process e⁻ + W(CO)3(N2) → W(CO)2(N2)⁻ + CO (DEA, gas phase)
functional: CCSD(T)//ωB97X-D3(BJ)
remark: not checked against measurements
thermochemical onset at 0 K: 0.55 eV

Zn atom inserted into amorphous ZrB2, relaxed from the largest voids, mean over sites
functional: RPBE on r2SCAN geometries
remark: the same calculation in r2SCAN missed its lab check; a learned potential made the glass; single hops understate the barrier to diffusion
lowest single-hop migration barrier: 1.76 eV
solution energy at the transition state of the lowest-barrier hop (bulk Zn reference): 2.47 eV

HCl-modified (6.9 nm⁻²) reconstructed a-Si3N4 surface with NH2 and NH, recoil ejection of SiCl2 from the surface, kick along the outward normal to the group SiCl2 as a whole, which has 2 Si-N bonds to the surface and whose Si lies 4.09 Å below the highest atom, 1.16 nm² cell at 0 K, one trajectory after a recoil of 28.07 eV, the departing fragment being the kicked atoms with any ligands that hung on them, less any that have broken away
functional: r2SCAN molecular dynamics
remark: a learned potential made the glass
normal kinetic energy of the departing fragment at 7.3 fs: 25.95 eV
normal kinetic energy of the departing fragment at 14.65 fs: 22.34 eV
normal kinetic energy of the departing fragment at 22.08 fs: 18.96 eV
normal kinetic energy of the departing fragment at 31.04 fs: 15.95 eV
normal kinetic energy of the departing fragment at 40.45 fs: 14.17 eV
normal kinetic energy of the departing fragment at 50.54 fs: 12.52 eV

amorphous mixed oxide of indium, gallium and zinc in the atomic proportions 2:1:1, Zn atom (bonded to 4 O; 3.56 Å from the defect) at an O vacancy holding one H (charge +1; as H on metal; the missing O was bonded to 1 In and 2 Ga; nearest metals Ga at 1.7 Å, Ga at 2.2 Å, In at 2.3 Å, In at 3.0 Å and Zn at 3.4 Å)
functional: HSE06 on r2SCAN geometries
remark: such values missed their lab check; a learned potential made the glass
zinc-67 quadrupolar coupling C_Q: -30.4 MHz